A (1 1 0) slab of Rb2NaRuF6 (No. 225) (6.0 Å thick film) was studied in HSE06, where its ionization potential equals 5.5 eV.
Within LDA, a (0 1 0) slab of Pb5SSe3Te (No. 8) (4.3 Å thick film) is found to have an ionization potential of 5.0 eV.
Within PBEsol, a (1 0 0) slab of LiAg3Cl4 (No. 121) (8.7 Å thick film) is found to have an ionization potential of 7.0 eV.
An ultrathin sheet of Zr2TiS4Se2 (No. 8) (2-layer) was studied in r2SCAN-L, where its ionization potential equals 6.0 eV.
Within HSEsol, a (1 1 0) slab of BeCdSe2 (No. 122) (4.0 Å thick film) is found to have an ionization potential of 6.8 eV.
Within HSE06, a (0 1 0) slab of Ta2SnO6 (No. 12) (5.8 Å thick film) is found to have an ionization potential of 6.6 eV.
An ultrathin sheet of TeSe2 was studied in r2SCAN, where its ionization potential equals 5.8 eV.
Within rMGGAC, the (110) surface of Li2CaBr4 (C2/m) (8.1 Å film) is found to have an ionization potential of 7.5 eV.
A (1 0 0) slab of AlB2P2As (No. 5) (15.4 Å thick film) was studied in vdW-DF3-opt1, where its ionization potential equals 5.0 eV.
A sheet of ilmenite-type SnTiO3 (R-3) (1 layer) was studied in optPBE-vdW, where its ionization potential equals 5.6 eV.
Within PBEsol, a (10-10) slab of BaMg2FeH8 (No. 164) (11.7 Å thick film) is found to have an ionization potential of 3.9 eV.
The (11-20) surface of NaN3 (R-3m) (10.9 Å film) was studied in PBEsol, where its ionization potential equals 5.4 eV.
An ultrathin sheet of AlSe (No. 186) (layer number N = 1) was studied in r2SCAN+D3(BJ), where its ionization potential equals 6.1 eV.
A (1 0 0) slab of Mg4MnSTe4 (No. 82) (4.9 Å thick film) was studied in HSE06, where its ionization potential equals 6.0 eV.
A (0 0 1) slab of LaScO3 (No. 11) (19.2 Å thick film) was studied in r2SCAN, where its ionization potential equals 5.5 eV.
A (11-20) slab of BaSrPBr (No. 160) (6.8 Å thick film) was studied in MS0, where its ionization potential equals 3.0 eV.
A (1 1 0) slab of NaBi3O4Br2 (No. 38) (5.9 Å thick film) was studied in HISS, where its ionization potential equals 5.9 eV.
Within mTASK, a (1 0 0) slab of In3Al2P4As (No. 5) (18.2 Å thick film) is found to have an ionization potential of 4.5 eV.
A (11-20) slab of SrHOBr (No. 186) (10.4 Å thick film) was studied in MS-PBEl, where its ionization potential equals 6.1 eV.
A (1 0 0) slab of Cs2PtHgBr6 (No. 139) (15.6 Å thick film) was studied in HSE06, where its ionization potential equals 6.5 eV.
The (001) surface of cubic CaZrF6 (Fm-3m) (12.8 Å film) was studied in PBEsol, where its ionization potential equals 9.4 eV.
A (11-20) slab of SrCuO6I (No. 149) (10.3 Å thick film) was studied in HSE06, where its ionization potential equals 7.6 eV.
Within TPSS, a (0 0 1) slab of rocksalt AgCl (No. 225) (16.3 Å thick film) is found to have an ionization potential of 5.4 eV. As measured, AgCl (Fm-3m) has an ionisation energy of 6 eV (photoemission threshold).
A neutral Ge vacancy in a sheet of GeS (32-atom cell) was studied in PBEsol (remark: doubtful), where its ionization potential equals 6.2 eV.